Task: estimate the DFT-LDA result for tetragonal CdHf$_5$ [No. 123] (+2% strain along the [100] axis, no transverse cell relaxation).
Answer: near-Fermi-level density of states (DOS, window half-width ≈ 0.2 eV) 1.220 states/eV per atom

Q: What does OFR2 give for monoclinic AuCsTeSe$_2$ [No. 15]?
A: The formation energy is -0.5 eV per atom.

Task: estimate the GGA-PBEsol result for trigonal In$_2$Cu$_3$ScO$_6$ [No. 164].
Answer: lowest optical phonon frequency at Γ (imaginary shown as negative) 30.50 1/cm

Task: estimate the GGA-PBEsol result for tetragonal Ir$_3$Ti$_2$Sr [No. 123].
Answer: formation energy -0.6 eV per atom

Q: What does r²SCAN give for tetragonal VTi$_4$C$_4$ [No. 87]?
A: The ρ$_{calc}$ is 4.885 g/cc, the average distance from each atom to its closest neighbor is 2.039 Å, the a-axis length is 6.756 Å, the lattice parameter c is 4.326 Å and the mean bond length between the V site and its 4 nearest neighbours is 2.081 Å.

Q: What does RPA@r2SCAN give for Ta4Re [R-3m]?
A: The formation energy is -0.2 eV per atom.

Task: estimate the GGA-PBEsol result for orthorhombic Al$_4$PtIr$_3$ [No. 47].
Answer: formation energy -0.9 eV per atom

Task: estimate the r²SCAN result for cubic ZrSc$_3$O [No. 221] (remark: without LO-TO splitting).
Answer: highest Γ-point phonon frequency 336 1/cm

Task: estimate the GGA-PBEsol result for YPd2Zn [Fm-3m].
Answer: average volume per atom 17 Å³ per atom

Q: What does HSE give for tetragonal CuHfSc$_2$ [No. 123]?
A: The average volume per atom is 21 Å³ per atom.

Q: What does GGA-PBEsol give for BaZrO3 [I4/mcm] (+3% biaxial strain in the (001) plane)?
A: The lowest optical phonon frequency at Γ (imaginary shown as negative) is -71.23 1/cm, the relative permittivity ε$_r$ (electronic contribution, averaged over directions) is 4.936, the orientationally averaged refractive index in the long-wavelength limit is 2.222 and the optical anisotropy Δn (n$_e$ − n$_o$) is 0.013.
Experiment gives unstrained BaZrO3 (Pm-3m) an electronic permittivity of 4.

Task: estimate the HISS result for tetragonal AuLaO [No. 129].
Answer: lowest optical phonon frequency at Γ (imaginary shown as negative) 46.75 1/cm